crystal & space group & system & functional & calculated energy gap [eV] \\
\hline
PtNiGe & Pmmn & (100) surface, 5.6 Å film & DFT-r2SCAN & 0.0 \\
GeSiN2O & P21 & (100) surface, 14.4 Å film & PBE+D3(BJ) & 3.0 \\